Simulation summary

Formula & System & Method & Remark & Result \\
\hline
3C-SiC:Ga (F-43m, 1.56% of Si sites, [Ga] = 7.6×10²⁰ cm⁻³) & periodic array of neutral dopants, at the undoped r2SCAN lattice, no spin-orbit coupling & TASK on r2SCAN geometries & the same calculation in HSE06 missed its lab check & rigid-band optical mass of the undoped host at the same hole density 0.654 m0; unscreened Drude plasma frequency of the pure host with equivalent rigid-band hole doping 1.26 eV \\
3C-SiC (F-43m) with Sb on 6.25% of the C sites (3.0×10²¹ cm⁻³) & periodic array of neutral dopants, at the undoped r2SCAN lattice, no spin-orbit coupling & HSE06 on r2SCAN geometries & this method missed its lab check & m*_opt (undoped host, rigid bands, same electron concentration) 0.402 m0; ħω_p (unscreened, undoped host in the RBA, equal electron density) 3.22 eV \\
4H-SiC (P63mc) with N on 6.25% of the C sites (3.0×10²¹ cm⁻³) & periodic array of neutral dopants, site beside 4 Si (quasi-cubic), at the undoped r2SCAN lattice, site symmetry 3m, no spin-orbit coupling & TASK on r2SCAN geometries & the same calculation in HSE06 missed its lab check; another form is close in energy, and other methods may prefer it & m*_opt (undoped host, rigid bands, same electron concentration) 0.490 m0; ħω_p (unscreened, undoped host in the RBA, equal electron density) 2.92 eV \\
hexagonal 2H-MoSe2 (P63/mmc) with Se sites 2.08% occupied by As (6.7×10²⁰ dopants/cm³) & bulk layered crystal, periodic array of neutral dopants, at the undoped r2SCAN+rVV10 lattice, no spin-orbit coupling & LAK on r2SCAN+rVV10 geometries & the same calculation in HSE06 missed its lab check & rigid-band optical mass of the undoped host at the same hole density 0.992 m0; unscreened Drude plasma frequency of the pure host with equivalent rigid-band hole doping 0.967 eV \\
2H-WSe2 (P63/mmc) with V on 2% of the W sites (3.2×10²⁰ cm⁻³) & bulk layered crystal, periodic array of neutral dopants, at the undoped r2SCAN+rVV10 lattice, no spin-orbit coupling & TASK on r2SCAN+rVV10 geometries & the same calculation in HSE06 missed its lab check & rigid-band optical mass of the undoped host at the same hole density 0.819 m0; unscreened Drude plasma frequency of the pure host with equivalent rigid-band hole doping 0.737 eV \\
3C-SiC:Ga (F-43m, 0.926% of Si sites, [Ga] = 4.5×10²⁰ cm⁻³) & periodic array of neutral dopants, at the undoped r2SCAN lattice, no spin-orbit coupling & TASK on r2SCAN geometries & the same calculation in HSE06 missed its lab check & rigid-band optical mass of the undoped host at the same hole density 0.649 m0; unscreened Drude plasma frequency of the pure host with equivalent rigid-band hole doping 0.976 eV \\
P-substituted Si3Ge (P-4m2 host, 2.08% P occupancy of the Si sites, 7.5×10²⁰ dopants per cm³) & ordered alloy, periodic array of neutral dopants, site beside 4 Si, at the undoped r2SCAN lattice, site symmetry -42m, no spin-orbit coupling & DFT (r2SCAN) & the same calculation in HSE06 missed its lab check; another form is close in energy, and other methods may prefer it; the sampled k-points may miss some valleys & m*_opt (undoped host + jellium, same electron concentration) 0.444 m0; bare plasma energy of the jellium-doped host at the same electron density 1.53 eV \\
Si3Ge (P-4m2) with a substitutional Ga concentration of 7.5×10²⁰/cm³ (6.25% of Ge lattice sites) & ordered alloy, periodic array of neutral dopants, at the undoped r2SCAN lattice, no spin-orbit coupling & LAK on r2SCAN geometries & the same calculation in HSE06 missed its lab check & rigid-band optical mass of the undoped host at the same hole density 0.359 m0; unscreened Drude plasma frequency of the pure host with equivalent rigid-band hole doping 1.70 eV \\
3C-SiC (F-43m) with B on 3.7% of the Si sites (1.8×10²¹ cm⁻³) & periodic array of neutral dopants, at the undoped r2SCAN lattice, no spin-orbit coupling & DFT (r2SCAN) & the same calculation in HSE06 missed its lab check & rigid-band optical mass of the undoped host at the same hole density 0.715 m0; unscreened Drude plasma frequency of the pure host with equivalent rigid-band hole doping 1.86 eV \\
bismuth-doped Si3Ge (P-4m2) with [Bi_Ge] = 1.5×10²¹ cm⁻³ (12.5% of that sublattice) & ordered alloy, periodic array of neutral dopants, at the undoped r2SCAN lattice, no spin-orbit coupling & DFT (r2SCAN) & the same calculation in HSE06 missed its lab check & m*_opt (undoped host, rigid bands, same electron concentration) 0.461 m0; ħω_p (unscreened, undoped host in the RBA, equal electron density) 2.12 eV \\
4H-SiC (P63mc) with a substitutional P concentration of 1.0×10²¹/cm³ (2.08% of C lattice sites) & periodic array of neutral dopants, site beside 4 Si (hexagonal), at the undoped r2SCAN lattice, site symmetry 3m, no spin-orbit coupling & TASK on r2SCAN geometries & the same calculation in HSE06 missed its lab check; another form is close in energy, and other methods may prefer it & m*_opt (undoped host, rigid bands, same electron concentration) 0.416 m0; ħω_p (unscreened, undoped host in the RBA, equal electron density) 1.83 eV \\
Al-doped 4H-SiC (P6₃mc, 0.781% of Si sites substituted, 3.8×10²⁰ cm⁻³) & periodic array of neutral dopants, site beside 4 C (hexagonal), at the undoped r2SCAN lattice, site symmetry 3m, no spin-orbit coupling & DFT (r2SCAN) & the same calculation in HSE06 missed its lab check; another form is close in energy, and other methods may prefer it & rigid-band optical mass of the undoped host at the same hole density 1.19 m0; unscreened Drude plasma frequency of the pure host with equivalent rigid-band hole doping 0.663 eV \\
antimony-doped Si3Ge (P-4m2) with [Sb_Si] = 1.5×10²¹ cm⁻³ (4.17% of that sublattice) & ordered alloy, periodic array of neutral dopants, site beside 2 Si and 2 Ge, at the undoped r2SCAN lattice, site symmetry mm2, no spin-orbit coupling & DFT (r2SCAN) & the same calculation in HSE06 missed its lab check; another form is close in energy, and other methods may prefer it & m*_opt (undoped host, rigid bands, same electron concentration) 0.461 m0; ħω_p (unscreened, undoped host in the RBA, equal electron density) 2.12 eV \\
P-doped 4H-SiC (P6₃mc, 0.781% of C sites substituted, 3.8×10²⁰ cm⁻³) & periodic array of neutral dopants, site beside 4 Si (quasi-cubic), at the undoped r2SCAN lattice, site symmetry 3m, no spin-orbit coupling & LAK on r2SCAN geometries & the same calculation in HSE06 missed its lab check; another form is close in energy, and other methods may prefer it & m*_opt (undoped host, rigid bands, same electron concentration) 0.422 m0; ħω_p (unscreened, undoped host in the RBA, equal electron density) 1.11 eV \\
Re-doped 2H-MoSe2 (P63/mmc, 12.5% of Mo sites substituted, 2.0×10²¹ cm⁻³) & bulk layered crystal, periodic array of neutral dopants, at the undoped r2SCAN+rVV10 lattice, no spin-orbit coupling & TASK on r2SCAN+rVV10 geometries & the same calculation in HSE06 missed its lab check & m*_opt (undoped host, rigid bands, same electron concentration) 0.869 m0; ħω_p (unscreened, undoped host in the RBA, equal electron density) 1.79 eV \\
SiGe (space group F-43m) doped with P to 1.5×10²¹ cm⁻³ (6.25% substitution of Ge) & ordered alloy, periodic array of neutral dopants, at the undoped r2SCAN lattice, no spin-orbit coupling & DFT (r2SCAN) & the same calculation in HSE06 missed its lab check & m*_opt (undoped host, rigid bands, same electron concentration) 0.393 m0; ħω_p (unscreened, undoped host in the RBA, equal electron density) 2.27 eV \\
4H-SiC (P63mc) with N on 2.78% of the C sites (1.3×10²¹ cm⁻³) & periodic array of neutral dopants, site beside 4 Si (hexagonal), at the undoped r2SCAN lattice, site symmetry 3m, no spin-orbit coupling & DFT (r2SCAN) & the same calculation in HSE06 missed its lab check; another form is close in energy, and other methods may prefer it & m*_opt (undoped host, rigid bands, same electron concentration) 0.443 m0; ħω_p (unscreened, undoped host in the RBA, equal electron density) 2.04 eV \\
Si3Ge (P-4m2) with Te on 6.25% of the Ge sites (7.5×10²⁰ cm⁻³) & ordered alloy, periodic array of neutral dopants, at the undoped r2SCAN lattice, no spin-orbit coupling & DFT (r2SCAN) & the same calculation in HSE06 missed its lab check; the sampled k-points may miss some valleys & m*_opt (undoped host + jellium, same electron concentration) 0.462 m0; bare plasma energy of the jellium-doped host at the same electron density 2.12 eV \\
Si3Ge (P-4m2) with a substitutional B concentration of 1.9×10²⁰/cm³ (1.56% of Ge lattice sites) & ordered alloy, periodic array of neutral dopants, at the undoped r2SCAN lattice, no spin-orbit coupling & TASK on r2SCAN geometries & the same calculation in HSE06 missed its lab check & rigid-band optical mass of the undoped host at the same hole density 0.286 m0; unscreened Drude plasma frequency of the pure host with equivalent rigid-band hole doping 0.952 eV \\
SiGe (F-43m) with Bi on 6.25% of the Ge sites (1.5×10²¹ cm⁻³) & ordered alloy, periodic array of neutral dopants, at the undoped r2SCAN lattice, no spin-orbit coupling & HSE06 on r2SCAN geometries & this method missed its lab check; the sampled k-points may miss some valleys & m*_opt (undoped host + jellium, same electron concentration) 0.374 m0; bare plasma energy of the jellium-doped host at the same electron density 2.32 eV \\
arsenic-doped Si3Ge (P-4m2) with [As_Ge] = 1.5×10²¹ cm⁻³ (12.5% of that sublattice) & ordered alloy, periodic array of neutral dopants, at the undoped r2SCAN lattice, no spin-orbit coupling & HSE06 on r2SCAN geometries & this method missed its lab check; the sampled k-points may miss some valleys & m*_opt (undoped host + jellium, same electron concentration) 0.438 m0; bare plasma energy of the jellium-doped host at the same electron density 2.18 eV \\
Re-doped 2H-MoS2 (P63/mmc, 12.5% of Mo sites substituted, 2.3×10²¹ cm⁻³) & bulk layered crystal, periodic array of neutral dopants, at the undoped r2SCAN+rVV10 lattice, no spin-orbit coupling & r2SCAN on r2SCAN+rVV10 geometries & the same calculation in HSE06 missed its lab check & m*_opt (undoped host, rigid bands, same electron concentration) 0.809 m0; ħω_p (unscreened, undoped host in the RBA, equal electron density) 1.98 eV \\
gallium-doped Si3Ge (P-4m2) with [Ga_Ge] = 1.5×10²¹ cm⁻³ (12.5% of that sublattice) & ordered alloy, periodic array of neutral dopants, at the undoped r2SCAN lattice, no spin-orbit coupling & HSE06 on r2SCAN geometries & this method missed its lab check & rigid-band optical mass of the undoped host at the same hole density 0.375 m0; unscreened Drude plasma frequency of the pure host with equivalent rigid-band hole doping 2.36 eV \\
hexagonal 2H-MoTe2 (P63/mmc) with Mo sites 3.12% occupied by Ta (4.1×10²⁰ dopants/cm³) & bulk layered crystal, periodic array of neutral dopants, at the undoped r2SCAN+rVV10 lattice, no spin-orbit coupling & LAK on r2SCAN+rVV10 geometries & the same calculation in HSE06 missed its lab check; the sampled k-points may miss some valleys & optical effective mass m*_opt of the dopant-free host with as many holes and a uniform neutralizing background 1.15 m0; unscreened plasma energy of the undoped host at the same hole concentration with a jellium background 0.698 eV \\